Q: What does B3LYP-D4/C-PCM give for intermediate II of the aqueous-phase hydrolysis of Ge–O in Ge(OGeH3)2(OH)–OGeH3 (GeO2 cluster) (3 further explicit waters, in pure water, associative path; at this point: adduct)?
A: The Ge-O distance (bond to the leaving group) is 2.107 Å.

Q: What does B3LYP-D4/C-PCM give for the first intermediate in the aqueous cleavage of the Ge-O bond of GeF3-OSiH3 (a cluster model of SiGe's oxide) by acid hydrolysis with H3O⁺ (3 further explicit waters, etchant at 1 mol/L, associative path; at this point: adduct)?
A: The Ge-O distance (bond to the leaving group) is 1.787 Å.

Task: estimate the B3LYP-D4/C-PCM result for the third transition state in the aqueous cleavage of the Ge-O bond of Ge(OGeH3)(OH)2-OGeH3 (a cluster model of GeO2) by H2O2, with the O-O bond of H2O2 kept intact (3 further explicit waters, etchant at 1 mol/L, associative path; at this point: Ge-O breaks).
Answer: Ge-O distance (bond to the leaving group) 2.549 Å and magnitude of the imaginary frequency 55 cm-1

Q: What does B3LYP-D4/C-PCM give for the third intermediate in the aqueous cleavage of the Ge-O bond of Ge(OH)3-OSiH3 (a cluster model of SiGe's oxide) by oxalic acid (3 further explicit waters, etchant at 1 mol/L, associative path; at this point: adduct)?
A: The Ge-O distance (bond to the leaving group) is 1.815 Å.

Q: What does B3LYP-D4/C-PCM give for the intermediate in the aqueous cleavage of the Ge-O bond of Ge(GeH3)3-OGeH3 (a cluster model of germanium's native oxide) by HF2⁻ (3 further explicit waters, etchant at 1 mol/L, associative path; at this point: adduct)?
A: The Ge-O distance (bond to the leaving group) is 1.970 Å, the Ge-F distance (new bond) is 2.373 Å and the angle between the new bond and the bond to the leaving group is 178 degrees.

Q: What does ωB97X-D3(BJ) give for GeCl(OH)3 + H2O → Ge(OH)4 + HCl (gas-phase protonolysis)?
A: The Ge-O distance (new bond in the first product) is 1.76 Å, the Ge-O Mayer bond order (new bond in the first product) is 1.13, the Hirshfeld charge on the Ge in the first product is 0.64 e, the H-Cl distance (new bond in the second product) is 1.28 Å and the H-Cl Mayer bond order (new bond in the second product) is 0.99.

Task: estimate the B3LYP-D4/C-PCM result for the first transition state in the aqueous cleavage of the Ge-O bond of GeH(GeH3)2-OH (a cluster model of germanium) by OH⁻ (3 further explicit waters, etchant at 1 mol/L, associative path; at this point: Ge-O forms and H transfer).
Answer: Ge-O distance (bond to the leaving group) 1.874 Å, magnitude of the imaginary frequency 633 cm-1, Ge-O distance (forming bond) 2.757 Å and angle between the forming bond and the bond to the leaving group 171 degrees